compound & space group & case & theory & remark & result \\
\hline
Ti$_2$ZrHfSi$_4$ & Pmmm & external pressure of 10 GPa & rSCAN & - & electronic density of states near the Fermi level (within about 0.2 eV) 0.486 states/eV per atom \\
rutile VO$_2$ & P4$_2$/mnm & - & revTPSS & - & electronic density of states near the Fermi level (within about 0.2 eV) 0.486 states/eV per atom; spin polarization near E$_F$ 99.88 %; maximum site-projected spin moment 1.072 Bohr magnetons \\
InAuAsCl & Pmn2$_1$ & - & PBE+D3(BJ) & - & E$_f$ -0.2 eV/atom \\
GeGa$_4$Te$_7$ & P-3m1 & - & PET-OMAD-S (machine-learned potential) & doubtful: it includes the strain energy of another functional's geometry & E$_f$ -0.2 eV/atom \\
Fe$_4$P & Pm-3m & - & r2SCAN meta-GGA & - & calculated band-gap energy 0.0 eV \\
CrMnKF$_6$ & Imma & - & r2SCAN meta-GGA & - & maximum site-projected spin moment 4.600 Bohr magnetons \\
VAlSr$_4$O$_8$ & C2/m & - & DFT (PBE) & - & volume 13 Å^3/atom \\
NbLi$_3$S$_4$ & P-43m & (001) in-plane biaxial strain of +2.25% & r2SCAN meta-GGA & - & calculated minimum direct band gap 3.400 eV \\